Calculated properties

Compound & Case & Method & Remark & Result \\
\hline
a-HfO$_{2}$ carrying 6.7 OH nm⁻², 5.0 nm⁻² of which were then replaced by F & recoil ejection of HfF from the surface, kick along the outward surface normal applied to HfF as a unit, 3 Hf-O and 2 Hf-F surface bonds, Hf 1.91 Å beneath the topmost atom, 1.19 nm² supercell, T = 0 K & r2SCAN meta-GGA & not checked against measurements; a learned potential made the glass & frozen-atom removal energy (to take neutral HfF far away with every atom frozen) 20.32 eV \\
(100) face of silicon, 2×1 reconstructed and covered with one hydrogen per dimer atom, after gaining 5.1 HCl units per square nanometer & recoil ejection of SiH3 from the surface, entire SiH$_{3}$ fragment knocked perpendicularly away from the surface, initially held by 1 Si–Si bond with its Si atom 2.39 Å lower than the highest atom, lateral cell area 1.18 nm², 0 K & r2SCAN+rVV10 on r2SCAN geometries & the same calculation in r2SCAN missed its lab check on differences between elements' cohesive energies & frozen-atom removal energy (to take neutral SiH3 far away with every atom frozen) 3.08 eV \\
clean Mo(110) + 4.8 Cl/nm² & recoil ejection of MoCl2 from the surface, kick along the outward normal to the group MoCl2 as a whole with ligands that it shared with its neighbours, which has 10 Mo-Mo and 4 Cl-Mo bonds to the surface and whose Mo lies 1.82 Å below the highest atom, 0.84 nm² cell at 0 K & PBEsol on r2SCAN geometries & the same calculation in r2SCAN missed its lab check on differences between elements' cohesive energies & frozen-atom removal energy (to take neutral MoCl2 far away with every atom frozen) 11.65 eV \\
clean Al(111) + 7.3 F/nm² & recoil ejection of F from the surface, fluorine at the very top of the slab, attached through 1 F–Al bond, recoiling perpendicularly outward, 0 K, 0.83 nm² cell & PBEsol on r2SCAN geometries & the same calculation in r2SCAN missed its lab check on differences between elements' cohesive energies & frozen-atom removal energy (to take neutral F far away with every atom frozen) 7.24 eV \\
α-Al$_{2}$O$_{3}$(0001), clean to start with, with oxygen replaced by 2 fluorine atoms at 2.9 per nm² & recoil ejection of F from the surface, F recoil perpendicular to and away from the surface, site 0.32 Å below the outermost atom, 2 F–Al surface bonds, cell area 1.37 nm², 0 K & r2SCAN+rVV10 on r2SCAN geometries & not checked against measurements & frozen-atom removal energy (to take neutral F far away with every atom frozen) 7.74 eV \\
α-quartz SiO2(0001) with 9.7 geminal silanols per nm², then modified (OH replaced by Cl: 9.7 per nm²) & recoil ejection of OSiCl3 from the surface, kick along the outward normal to the group OSiCl3 as a whole, which has 1 O-Si bond to the surface and whose O lies 2.95 Å below the highest atom, 1.44 nm² cell at 0 K & r2SCAN+rVV10 on r2SCAN geometries & not checked against measurements & frozen-atom removal energy (to take neutral OSiCl3 far away with every atom frozen) 6.30 eV \\
clean Cu(111) + 4.6 N/nm² & recoil ejection of CuN from the surface, CuN incl. shared ligands, outward surface-normal kick, 8 Cu-Cu, 1 Cu-N, 3 N-Cu surface bonds, Cu 0.27 Å below the top atom, 0.66 nm² cell, 0 K & RPBE on r2SCAN geometries & the same calculation in r2SCAN missed its lab check on differences between elements' cohesive energies & frozen-atom removal energy (to take neutral CuN far away with every atom frozen) 5.40 eV \\
Si$_{0.5}$Ge$_{0.5}$(100)-(2×1) with one H per dimer atom and 4.9 Cl per nm² substituted for H & recoil ejection of GeCl from the surface, kick along the outward normal to the group GeCl as a whole, which has 2 Ge-Si and 1 Ge-Ge bonds to the surface and whose Ge lies 2.10 Å below the highest atom, 1.22 nm² cell at 0 K & r2SCAN meta-GGA & not checked against measurements & frozen-atom removal energy (to take neutral GeCl far away with every atom frozen) 5.23 eV \\